Crystal  Space group  Case  Functional  Remark  Result
monoclinic Rb2HOBr  No. 11  +1% axial strain along [001] at fixed cross-section  r²SCAN  -  lowest zone-center optical phonon frequency (negative if imaginary) 36.53 cm⁻¹; average high-frequency dielectric constant 2.402; long-wavelength index of refraction (isotropic average) 1.550
D022 VAl3  I4/mmm  -0.5% biaxial strain in the (110) plane  WC  -  density of electronic states g(E) within roughly 0.2 eV on either side of the Fermi level 0.247 states/eV per atom; ⟨vF⟩ 2.003 10⁵ m/s
monoclinic Au2AgNiIn2  No. 5  -  PBEsol+DMFT  -  largest long-lived d-shell local moment in the paramagnetic state 0.138 Bohr magnetons; largest equal-time local magnetic moment of any d shell 0.988 Bohr magnetons; quasiparticle mass enhancement 1/Z 1.350
Pd2AuIn  P4/mmm  -  r2SCAN-L  -  atomic volume 17.1 Å3/atom
trigonal GaPbIO6  No. 149  +0.5% biaxial strain parallel to (0001)  evGW0@r2SCAN  -  computed Eg (direct) 4.627 eV
orthorhombic B3P2Sb  No. 44  -  r²SCAN  doubtful  average high-frequency dielectric constant 9.810; long-wavelength index of refraction (isotropic average) 3.132
cubic Cs2SnH6  No. 225  -  r²SCAN  -  ΔHf -0.11 eV atom⁻¹
rhombohedral KBiSSe  No. 160  -  GGA-PBEsol  -  bulk elastic modulus 38 GPa
orthorhombic Al4P2AsSb  No. 25  -  GGA-PBEsol  -  me* 0.27 mₑ
Mg2SeTe  R3m  -  HSE06  -  computed Eg (direct) 2.599 eV
rhombohedral Ta2CoIr3  No. 166  -  PBEsol+DMFT  -  largest long-lived d-shell local moment in the paramagnetic state 0.424 Bohr magnetons; largest equal-time local magnetic moment of any d shell 1.518 Bohr magnetons; quasiparticle mass enhancement 1/Z 1.201
monoclinic magnesium selenide  No. 11  under an applied pressure of 1.5 GPa  HISS+SOC  -  atomic volume 23.0 Å3/atom
TeO3  R-3c  -3% biaxial strain in the (11-20) plane  r²SCAN  without LO-TO splitting  maximum zone-center phonon frequency (no LO-TO splitting) 883 cm⁻¹
orthorhombic Si3CSn2  No. 44  +1.5% (100) biaxial strain, out-of-plane dimension fixed  SCAN  -  density of electronic states g(E) within roughly 0.2 eV on either side of the Fermi level 0.141 states/eV per atom
alpha-silver gallate  No. 166  -3% biaxial strain parallel to (0001)  r²SCAN  -  E_strain 24.20 meV atom⁻¹; average in-plane stress (tensile positive) -11.16 GPa
orthorhombic ZnBe4S2Se3  No. 44  -  PET-MAD-S 1.6 (machine-learned potential)  without LO-TO splitting  maximum zone-center phonon frequency (no LO-TO splitting) 607 cm⁻¹